LiSrHfNbO₆ (#216)
functional: WC
remark: doubtful
hole mass (harmonic mean over directions): 1.457 m_e

MgCN₂ (#166), -3% strain applied along the [0001] axis
functional: vdW-DF-cx
hole mass (harmonic mean over directions): 1.202 m_e
energy relative to the unstrained cell: 10.60 meV/atom
uniaxial stress, positive in tension: -9.926 GPa

Sb₄TeSe₃Cl₄ (#156), under biaxial strain of -2.4% in the (0001) plane, other dimensions fixed
functional: TASK
hole mass (harmonic mean over directions): 1.187 m_e

Na2SnBr4 (Cmmm)
functional: LDA
hole mass (harmonic mean over directions): 1.019 m_e
shear modulus (Hill average): 9.53 GPa
Young's modulus (Hill average): 24.29 GPa
Poisson's ratio (Hill average): 0.275
longitudinal speed of sound in a polycrystal: 2.733 km/s

wolframite-type ScTaO₄, -1.2% strain applied along the [010] axis
functional: SCAN
hole mass (harmonic mean over directions): 2.877 m_e

Li₂BaCrO₄ (#121)
functional: OFR2
hole mass (harmonic mean over directions): 2.574 m_e
largest spin moment on one atom: 1.746 μB

HgSnSe (#160)
functional: r²SCAN
remark: doubtful
hole mass (harmonic mean over directions): 1.092 m_e

BaSrTiS₄ (#107)
functional: TASK
hole mass (harmonic mean over directions): 0.658 m_e

Li2CaMgCl6 (R3)
functional: vdW-DF
hole mass (harmonic mean over directions): 1.425 m_e

Ga₃BP₄ (#38)
functional: SCAN+rVV10
hole mass (harmonic mean over directions): 0.238 m_e

K₂TeI₆ (#87), keeping the K₂TeAt₆ lattice
functional: LDA
hole mass (harmonic mean over directions): 0.972 m_e

In2O3 (Pbcn)
functional: LDA
remark: doubtful
hole mass (harmonic mean over directions): 2.070 m_e

Nb2SbO7F (Cmmm)
functional: mBJ
remark: doubtful
hole mass (harmonic mean over directions): 2.946 m_e

MnC₁₈N₅H₁₆O₄ (#2), +4.5% strain applied along the [001] axis
functional: rVV10
remark: doubtful
hole mass (harmonic mean over directions): 1.376 m_e

AuAlSnSe₄ (#82)
functional: GGA-PBEsol
hole mass (harmonic mean over directions): 0.200 m_e
median energy of the optical transitions: 3.320 eV

CClN (#44)
functional: r2SCAN+D3(BJ)
remark: doubtful
hole mass (harmonic mean over directions): 1.560 m_e